discandium carbide (Sc2C) (space group Fd-3m)
functional: r2SCAN meta-GGA
average atomic basin volume of scandium from Bader analysis: 13.6 Å^3
average atomic basin volume of carbon from Bader analysis: 18.9 Å^3

SnAgPd6 (space group P4/mmm)
functional: r2SCAN meta-GGA
average atomic basin volume of palladium from Bader analysis: 15.9 Å^3
average atomic basin volume of silver from Bader analysis: 15.3 Å^3
average atomic basin volume of tin from Bader analysis: 15.1 Å^3

Sn3ZrLa4 (space group I4/mcm)
functional: r2SCAN meta-GGA
average atomic basin volume of lanthanum from Bader analysis: 26.1 Å^3
average atomic basin volume of zirconium from Bader analysis: 22.5 Å^3
average atomic basin volume of tin from Bader analysis: 38.4 Å^3

Ta3Nb13 (space group Amm2)
functional: r2SCAN meta-GGA
average atomic basin volume of tantalum from Bader analysis: 19.1 Å^3
average atomic basin volume of niobium from Bader analysis: 17.8 Å^3

molybdenum(VI) dichloride dioxide (MoO2Cl2) (space group Pmm2)
functional: r2SCAN+rVV10
average atomic basin volume of molybdenum from Bader analysis: 9.6 Å^3
average atomic basin volume of oxygen from Bader analysis: 14.4 Å^3
average atomic basin volume of chlorine from Bader analysis: 32.4 Å^3

FeRbTe2 (space group C2/c)
functional: r2SCAN+rVV10
average atomic basin volume of rubidium from Bader analysis: 29.7 Å^3
average atomic basin volume of iron from Bader analysis: 14.9 Å^3
average atomic basin volume of tellurium from Bader analysis: 47.3 Å^3

Ce2PH4 (space group R-3m)
functional: r2SCAN meta-GGA
average atomic basin volume of cerium from Bader analysis: 18.6 Å^3
average atomic basin volume of phosphorus from Bader analysis: 24.7 Å^3
average atomic basin volume of hydrogen from Bader analysis: 7.9 Å^3

In5FeTi (space group P4/mmm)
functional: r2SCAN meta-GGA
average atomic basin volume of titanium from Bader analysis: 13.9 Å^3
average atomic basin volume of iron from Bader analysis: 14.8 Å^3
average atomic basin volume of indium from Bader analysis: 23.3 Å^3

TiTl2Cl5F (space group I4mm)
functional: r2SCAN+rVV10
average atomic basin volume of thallium from Bader analysis: 29.5 Å^3
average atomic basin volume of titanium from Bader analysis: 7.8 Å^3
average atomic basin volume of chlorine from Bader analysis: 27.4 Å^3
average atomic basin volume of fluorine from Bader analysis: 16.9 Å^3

PtPd4Y5 (space group P4/mmm)
functional: r2SCAN meta-GGA
average atomic basin volume of yttrium from Bader analysis: 15.3 Å^3
average atomic basin volume of palladium from Bader analysis: 27.1 Å^3
average atomic basin volume of platinum from Bader analysis: 28.4 Å^3

BaCa2Zn (space group I4/mmm)
functional: r2SCAN meta-GGA
average atomic basin volume of barium from Bader analysis: 35.2 Å^3
average atomic basin volume of calcium from Bader analysis: 38.0 Å^3
average atomic basin volume of zinc from Bader analysis: 41.9 Å^3

GaPd8Sb2 (space group Immm)
functional: r2SCAN meta-GGA
average atomic basin volume of palladium from Bader analysis: 16.7 Å^3
average atomic basin volume of gallium from Bader analysis: 12.2 Å^3
average atomic basin volume of antimony from Bader analysis: 17.1 Å^3

V3InO9 (space group C2/c)
functional: r2SCAN meta-GGA
average atomic basin volume of indium from Bader analysis: 11.5 Å^3
average atomic basin volume of vanadium from Bader analysis: 7.8 Å^3
average atomic basin volume of oxygen from Bader analysis: 18.4 Å^3

tin(II) pyrophosphate (Sn2P2O7) (space group P-1)
functional: r2SCAN+rVV10
average atomic basin volume of tin from Bader analysis: 25.5 Å^3
average atomic basin volume of phosphorus from Bader analysis: 2.8 Å^3
average atomic basin volume of oxygen from Bader analysis: 16.0 Å^3

Hf3Cu4Ge4 (space group Immm)
functional: r2SCAN meta-GGA
average atomic basin volume of hafnium from Bader analysis: 14.5 Å^3
average atomic basin volume of copper from Bader analysis: 13.0 Å^3
average atomic basin volume of germanium from Bader analysis: 18.5 Å^3

SrNa2I4 (space group Imma)
functional: r2SCAN+rVV10
average atomic basin volume of sodium from Bader analysis: 10.7 Å^3
average atomic basin volume of strontium from Bader analysis: 20.6 Å^3
average atomic basin volume of iodine from Bader analysis: 60.3 Å^3